silver atom replacing rhodium at the Σ3 [1-10](111) symmetric tilt grain boundary in RhAl of CsCl type, 0.61 nm² per solute atom | RPBE (remark: not checked against measurements; the fracture surfaces are metastable) | Δ(2γ_int) per solute atom in the Rice-Wang model, solute at its most stable site on either fracture surface (negative = embrittling): -1.46 eV
reactant complex of the gas-phase abstraction Ru(dmbd)(CO)3 + O → Ru(CH3C(CH2)C(CH2)CH2)(CO)3 + OH, triplet; dmbd: 2,3-dimethylbutadiene | PW6B95-D3(BJ)//ωB97X-D3(BJ) (remark: not checked against measurements) | relative enthalpy ΔH at 298 K (isolated reactants taken as zero): -104.3 kJ/mol
low-cristobalite SiO2(101) (single-silanol coverage: 4.9 nm⁻²), band of the Si-O stretch of O bonded to La and Si (the lower in wavenumber of 2 such; one mode per cell) at the reacting site before the step La-O-H* + HfCl4 → La-O-HfCl3* + HCl (earlier: LaCp3 binds at O-H and loses Cp as CpH, then H2O replaces the grafted group's Cp with OH, releasing CpH (twice)), computational cell 1.6 nm² in area | r²SCAN+rVV10 (remark: such values missed their lab check in r2SCAN+rVV10; other bonds also changed, which the equation doesn't show) | ω_harm: 1030 cm^-1 | harmonic band position after H → D exchange: 1029 cm^-1
β-Si3N4(0001) surface terminated with 6.0 F and 6.0 NH per nm², ligand transfer F* + SOCl2 → Cl* + SOFCl, which hands Cl to a top Si atom (originally bonded to 3 N and 1 F), periodic surface cell, 1.50 nm² in area | HSE06-D3(BJ)//r²SCAN+rVV10 (remark: r2SCAN+rVV10 missed its lab check on barriers; a lower path may exist) | E_a from the adsorbed state: 2.87 eV | transition-state energy relative to the separated reactants: 2.37 eV | reverse barrier height referenced to the adsorbed products: 2.19 eV | overall energy barrier, desorption included (largest energy rise from any state to any later state): 2.87 eV
α-Al2O3, vacancy-gallium pair (V_O–Ga_Al), total spin moment of 0 μB in the 0 charge state and 1 μB in the -1 charge state | HISS + one-dimensional multiphonon theory with HSE06 coupling (remark: such values missed their lab check badly, and real capture can be far faster) | σ_n (direct multiphonon, 300 K, q = 0): 1.1e-15 cm²
a-In–Ga–Zn–O with cation ratio In:Ga:Zn = 3:2:1, O atom (bonded to 1 In, 2 Ga and 1 Zn; 3.68 Å from the defect) at interstitial H (charge -1; as a hydroxyl; nearest metals Ga at 2.4 Å, In at 2.8 Å, Zn at 2.9 Å, Zn at 3.0 Å and Ga at 3.6 Å) | LAK on r²SCAN geometries (remark: such values missed their lab check; a learned potential made the glass; it may ionize in a larger cell; metals trap two of the electrons, and in HSE06 such forms are almost never as stable as charge +1; includes a lasting rearrangement of the glass) | ¹⁷O quadrupolar coupling constant C_Q: -2.76 MHz
interstitial H in amorphous In-Hf-Zn oxide (In:Hf:Zn = 3:1:2), 145-atom sample no. 5, Fermi level at the conduction band minimum, against ½H2 | HSE06 (relaxed in HSE06) (remark: a learned potential made the glass; not checked against measurements) | minimum formation energy among the sites for charge +1: -0.69 eV | most-stable-site formation energy (charge -1, only hydridic H counted at -1): 0.49 eV
HfZrO4 (Cmmm), Sc on Hf's site | HSE06 | distance of the Sc atom from the lattice site, charge +1: 0.22 Å
AlN, vacancy-zinc pair (V_Al–Zn_Al), charge 0, spin 1, about Cs symmetry, nucleus: Al with 4 N at 1.85 to 1.90 Å, 4.66 Å from the atom with the most spin, mean of 2 alike | PBEsol on HSE06 geometries (remark: the ground state is unsure; may be spin-contaminated) | quadrupole coupling constant C_Q(²⁷Al): 3.47 MHz | ∫(ρ↑ − ρ↓) dV over the atom's Voronoi cell: -0.003 electrons
*CH3CHC → *CH2CHC + *H on Ni2Al3(10-11) (Al-terminated) | rev-vdW-DF2 (remark: not checked against measurements) | reaction energy with each species adsorbed separately: 0.05 eV
amorphous InZnO_x (In/Zn = 2/1), In atom (bonded to 6 O at 2.09 to 2.34 Å), melt-quench model no. 6, without defects | HSE06 on r²SCAN geometries (remark: such values missed their lab check, which had only other elements; a learned potential made the glass) | nuclear quadrupole interaction constant C_Q(¹¹⁵In): -154 MHz
4H-SiC (P63mc), Sc on Si's site next to a vacancy of Si, on the quasi-cubic site of Si and the quasi-cubic site of Si, net spin 2 μB at charge -1 and 3 μB at charge -2, in a metastable form at charge -2 | r2SCAN (remark: the same atoms are lower as another defect; the spin is unsure; the pair isn't bound at some charges; this method missed its lab check) | (-/2-) thermodynamic transition level above the valence band edge: 1.46 eV | (-/2-) thermodynamic transition level below the conduction band edge: 1.15 eV